Computed values

## gas-phase reaction HfI4 + cyclo[OSiH2OSiH2OSiH2OSiH2] → Hf(OSiH2OSiH2OSiH2OSiH2I)I3, second reactant: a molecular model of a siloxane ring of four Si; surface modeled: silica
PBE0-D3(BJ)//ωB97X-D3(BJ) results
remark: not checked against measurements; the new group bends back onto the metal, which a surface may not allow; the bond is only partly broken in the product
ΔrH(298 K): -3.5 kJ mol⁻¹

## gas-phase reaction InCl2(NEtMe) → InHCl2 + MeN=CHMe
CCSD(T)//PBE0-D3(BJ) results
remark: not checked against measurements
ΔH_rxn at 298 K: 79.9 kJ mol⁻¹

## the gas-phase protolysis Zn(C2H5)2 + CH3CH(CH3)OH → Zn(CH3CH(CH3)O)(C2H5) + C2H6
CCSD(T)//ωB97X-D3(BJ) results
ΔrH(298 K): -77.5 kJ mol⁻¹

## gas-phase reaction AlH2Cl → AlCl + H2
optB88-vdW//PBE0-D3(BJ) results
remark: not checked against measurements
ΔrH(298 K): 54.7 kJ mol⁻¹